First-principles data

## monoclinic Ag2ZnSiS2Se2 (No. 5)
revM11 results
calculated band gap Eg: 6.58 eV

## cubic Mn4Pt4BiSb3 (No. 215)
PBEsol+DMFT results
calculated band gap Eg: 0.00 eV

## CuRh3Al4 (Pmmm)
TM results
calculated band gap Eg: 0.00 eV

## Na2LiRhCl6 (R3), +1.6% uniaxial strain along [0001]
HLE17 results
calculated band gap Eg: 2.33 eV

## TiCoZn (Cmcm)
GGA-PBEsol results
calculated band gap Eg: 0.00 eV

## tetragonal AgBiF4 (No. 141)
HSE06 hybrid DFT results
calculated band gap Eg: 4.92 eV

## monoclinic In2GaAsPSb (No. 8)
HSE06 hybrid DFT results
calculated band gap Eg: 0.46 eV

## tetragonal Ga5N4Sb (No. 119)
optB88-vdW results
calculated band gap Eg: 0.00 eV

## tetragonal La5YAu4Ga2 (No. 107)
HSE06 hybrid DFT results
calculated band gap Eg: 0.00 eV

## rhombohedral CuGaGe2O6 (No. 146), keeping the CuGaSn2O6 lattice
HSEsol+SOC results
remark: doubtful
calculated band gap Eg: 0.21 eV

## tetragonal AuCu3Hg4 (No. 123)
r²SCAN+SOC results
calculated band gap Eg: 0.00 eV

## Cs5F4Cl (C2/m), +3.38% shear strain between [100] and [010]
HSE06 hybrid DFT results
calculated band gap Eg: 6.53 eV